Computed values

Q: What does LDA give for tetragonal ordered InP<sub>0.5</sub>Sb<sub>0.5</sub> (P-4m2, tetragonal)?
A: The calculated band gap is 0.00 eV.

Task: estimate the revPBE+D3(BJ) result for a two-dimensional crystal of copper iodide (CuI) (two layers, parallel, I over Cu).
Answer: calculated band gap 1.88 eV

Q: What does PBE give for orthorhombic Ga<sub>3</sub>SbPAs (Pmm2, orthorhombic) (1 + 1 superlattice)?
A: The calculated band gap is 0.26 eV.

Q: What does PBE+D3(BJ) give for a sheet of Bi2Se2Te (two layers, parallel, Se over Te)?
A: The calculated band gap is 0.72 eV.

Q: What does PBE give for hexagonal Co-Ag-Pd compound Co<sub>2</sub>AgPd (P-6m2, hexagonal) (1 + 1 superlattice)?
A: The calculated band gap is 0.00 eV.

Q: What does rev-vdW-DF2 give for a sheet of GaSe (two layers, parallel, Se over Ga)?
A: The calculated band gap is 1.35 eV.

Q: What does PBE give for a two-dimensional crystal of tungsten sulfide (WS<sub>2</sub>) (two layers, turned 180°, S over a hollow)?
A: The calculated band gap is 1.47 eV.

Q: What does optB88-vdW give for C15 HfCo2 (Fd-3m)?
A: The calculated band gap is 0.00 eV.

Q: What does HSE06 give for trigonal NaBiTeSe (P3m1, trigonal) (1 + 1 superlattice)?
A: The calculated band gap is 1.64 eV.

Q: What does revPBE give for trigonal Ag-Pd compound AgPd (P3m1, trigonal) (4 + 4 superlattice)?
A: The calculated band gap is 0.00 eV.

Q: What does SCAN give for a sheet of WSeTe (two layers, parallel, Te over Se)?
A: The calculated band gap is 0.82 eV.

Task: estimate the PBEsol result for 2H-CuScO<sub>2</sub>.
Answer: calculated band gap 2.30 eV
In the lab, CuScO2 (phase not stated) shows a band gap of 3.5 eV.

Q: What does r²SCAN give for tetragonal barium strontium zirconium oxide (BaSrZr<sub>2</sub>O<sub>6</sub>) (P4/mmm, tetragonal)?
A: The calculated band gap is 3.81 eV.

Task: estimate the PBE result for a two-dimensional crystal of ordered In<sub>0.5</sub>Ga<sub>0.5</sub>S (two layers, turned 180°, S over S).
Answer: calculated band gap 1.52 eV

Q: What does GW (G0W0 from PBE) give for Ge4S2TeSe (Pm) (1 + 1 superlattice)?
A: The calculated band gap is 0.20 eV.

Task: estimate the HSE06 result for a two-dimensional crystal of ordered In<sub>0.5</sub>Ga<sub>0.5</sub>Se (two layers, parallel, Se over Se).
Answer: calculated band gap 2.00 eV